Task: estimate the DFT-HSE06 result for a gallium–arsenic divacancy in GaAs (charge -1, spin 1/2, about Cs symmetry, nucleus: As with 4 Ga at 2.45 to 2.46 Å, 6.22 Å from the atom with the most spin) (remark: this charge is never the stable one; the isotropic part lacks core polarization; in a test radical the isotropic part was over 25% off the all-electron value).
Answer: isotropic part of the ⁷⁵As hyperfine interaction 36.6 MHz and ⁷⁵As anisotropic HFCC (A∥ − A_iso)/2 4.97 MHz